First-principles data

## TiNi3Al8 [C222]
PET-OMat-S (machine-learned potential) results
V/N: 15.5 A^3/atom

## SbTe3 [R3m], at 2 GPa
DFT (PBEsol) results
D(E) averaged from about 0.2 eV below to about 0.2 eV above EF: 0.613 states/eV per atom
avg. Fermi velocity vF: 8.043 10⁵ m/s

## Ti4Co5Pt [P4/mmm]
r²SCAN+rVV10 results
calculated electronic band gap: 0.00 eV

## Ba2TiSnO6 [Pmm2], on the lattice of Pb2TiSnO6
hybrid DFT (HSE06) results
calculated minimum vertical band gap: 4.387 eV

## Y2CdP2Br2 [No. 160], (0001) biaxial strain, ε = -1.5%
DFT (r2SCAN) results
a-axis lattice constant: 8.123 Å
c-axis lattice parameter: 21.26 Å
volumetric mass density: 4.200 g cm⁻³
average nearest-neighbour interatomic distance: 2.647 Å
d_min(P–first shell): 2.399 Å
longest P–neighbour distance in the first coordination sphere: 2.678 Å

## SnSi4Ge5 [R3m], -2% biaxial strain in the (11-20) plane
GFN1-xTB (tight binding) results
remark: doubtful: the k-mesh, or the interpolation on it, may be too coarse
D(E) averaged from about 0.2 eV below to about 0.2 eV above EF: 0.070 states/eV per atom

## Tl2CO [No. 156]
SevenNet-l3i5 (machine-learned potential) results
elastic constant C44: 23.27 GPa
Hill-averaged Poisson ratio: 0.335
polycrystalline longitudinal sound velocity: 3.257 km s⁻¹
vt (polycrystal): 1.621 km s⁻¹
θD^el: 203.3 K

## AuPdAl4 [No. 66]
DFT (PBE) results
remark: doubtful: it includes the strain energy of another functional's geometry
formation energy per atom: -0.38 eV/atom